Simulation summary

Formula, Symmetry, System, Theory, Remark, Result
Mg4Pd3, No. 148, -, WC, doubtful, density of states within about 0.4 eV of the Fermi energy 0.390 states/eV per atom
Hf3ZrC4, P4/mmm, -, OFR2, -, density of states within about 0.4 eV of the Fermi energy 0.140 states/eV per atom
Sc2HfIn3, No. 123, "Hf_In^{0} (next to 4 Hf, 4 In and 4 Sc), cell size N_atoms = 24", HSE06 hybrid DFT, -, density of states within about 0.4 eV of the Fermi energy 0.656 states/eV per atom
CrFe4Rh, No. 216, "V_Rh^{0}, cell size N_atoms = 24", r2SCAN meta-GGA, -, density of states within about 0.4 eV of the Fermi energy 1.086 states/eV per atom; near-E_F spin polarization 12.27 %; highest spin moment of any atom 3.223 Bohr magnetons
NiSi (nickel monosilicide), No. 59, "Co_Ni, 1 of 16 replaced", HSE06 hybrid DFT, -, density of states within about 0.4 eV of the Fermi energy 0.181 states/eV per atom
Ti2NbPd9, No. 123, "V_Pd^{0} (site 3 of 4), cell size N_atoms = 48", DFT (PBEsol), -, density of states within about 0.4 eV of the Fermi energy 1.078 states/eV per atom
PdPb4, No. 68, -, LAK, -, density of states within about 0.4 eV of the Fermi energy 0.439 states/eV per atom
CaLa2SbN, No. 123, "V_N^{0}, cell size N_atoms = 40", rev-vdW-DF2, -, density of states within about 0.4 eV of the Fermi energy 0.709 states/eV per atom
ScTi3Fe8, R3m, "Mn substituting for Fe (site 1 of 4), 1 in 24", r2SCAN meta-GGA, doubtful, density of states within about 0.4 eV of the Fermi energy 0.548 states/eV per atom; near-E_F spin polarization -10.51 %; cell spin magnetic moment 40.72 Bohr magnetons; highest spin moment of any atom 2.874 Bohr magnetons
K2AuBr4, P4/mmm, -, DFT (PBEsol), -, density of states within about 0.4 eV of the Fermi energy 0.292 states/eV per atom
SrPdZnGa, R3m, "neutral Sr vacancy, 32-atom cell", HSE06 hybrid DFT, -, density of states within about 0.4 eV of the Fermi energy 0.392 states/eV per atom
Ga2Al6N7P, P3m1, "neutral Al vacancy (site 5 of 6), 48-atom cell", HSE06 hybrid DFT, -, density of states within about 0.4 eV of the Fermi energy 0.062 states/eV per atom
D019 Ni3In, -, -, MS1, -, density of states within about 0.4 eV of the Fermi energy 0.633 states/eV per atom; near-E_F spin polarization -36.38 %; highest spin moment of any atom 0.473 Bohr magnetons
Mg7CuO8, No. 123, "V_Mg^{0} (site 1 of 4), cell size N_atoms = 32", LAK, "doubtful: a missing or small moment may come from starting with too little spin, or none", density of states within about 0.4 eV of the Fermi energy 0.032 states/eV per atom
TiCr2, No. 227, "Ta_Ti, 1 of 8 replaced", HSE06 hybrid DFT, -, density of states within about 0.4 eV of the Fermi energy 0.377 states/eV per atom
Ta3W4Cr, No. 123, "Mo_Cr, 1 of 4 replaced", DFT (PBEsol), -, density of states within about 0.4 eV of the Fermi energy 0.547 states/eV per atom
Ba2AgZn4Ge3, P-4m2, "neutral Ag vacancy, 40-atom cell", DFT (PBEsol), -, density of states within about 0.4 eV of the Fermi energy 0.314 states/eV per atom
Y2Ga3Al3, No. 166, "Y_Ga^{0}, cell size N_atoms = 32", r²SCAN+SOC, -, density of states within about 0.4 eV of the Fermi energy 0.351 states/eV per atom
MgAu6Ge, No. 123, "Sn_Ge, 1 of 4 replaced", DFT-LDA, -, density of states within about 0.4 eV of the Fermi energy 0.363 states/eV per atom
κ-Co3AlC, Pm-3m, "Si substituting for Al, 12.5% Si", DFT (PBEsol), -, density of states within about 0.4 eV of the Fermi energy 0.727 states/eV per atom
NbMo3Se8, No. 187, "V_Se^{0} (site 4 of 4), cell size N_atoms = 36", DFT-LDA, -, density of states within about 0.4 eV of the Fermi energy 0.302 states/eV per atom
Sn4Ge11Si, P3m1, -, DFT (PBEsol), -, density of states within about 0.4 eV of the Fermi energy 0.172 states/eV per atom
K2Sc2Bi2Se, No. 139, "Cl_Se, 1 of 5 replaced", r²SCAN+D3(BJ), -, density of states within about 0.4 eV of the Fermi energy 0.238 states/eV per atom
YbNi2Si2, I4/mmm, "Co substituting for Ni, 1 in 10", HSE12, doubtful, density of states within about 0.4 eV of the Fermi energy 0.431 states/eV per atom